1. boron carbide (B4C) (space group Cmc2_1), (100) face: DFT-r2SCAN (remark: may be polar) E_surf 3.55 J/m2
2. LiAl(SeO4)2(11-2) surface (space group C2/m): DFT-r2SCAN E_surf 0.47 J/m2
3. Zr3O (space group P6322), (0001) surface: DFT-r2SCAN E_surf 1.86 J/m2
4. MnFe2Al2(107) surface (space group I4mm): DFT-r2SCAN E_surf 1.90 J/m2
5. Mn7Ir(311) surface (space group Fm-3m): DFT-r2SCAN E_surf 2.04 J/m2
6. Ni9Rh4In3(211) surface (space group P-43m): DFT-r2SCAN E_surf 1.76 J/m2
7. ScZn2(11-22) surface (space group P6_3/mmc): DFT-r2SCAN E_surf 1.41 J/m2
8. La5Ta2O12(11-1) surface (space group C2/m): DFT-r2SCAN E_surf 0.95 J/m2